Within r²SCAN, an In atom (bonded to 6 O; 3.15 Å from the defect) at an O vacancy holding two H (charge +2; as one H on metal and a hydroxyl; the missing O was bonded to 3 In; nearest metals In at 1.9 Å, In at 2.2 Å, In at 2.7 Å, In at 3.1 Å and In at 3.3 Å) in amorphous indium zinc oxide with an atomic In:Zn ratio of 5:1 (remark: not checked against measurements; a learned potential made the glass; without the cell's charged background, about 0.2 eV higher per unit of positive charge; with the core hole its sign may differ) is found to have an initial-state In 1s binding-energy shift (relative to its element's mean in the defect-free film) of -0.46 eV and an initial-state In 1s binding-energy shift (relative to the same atom without the defect) of 0.12 eV.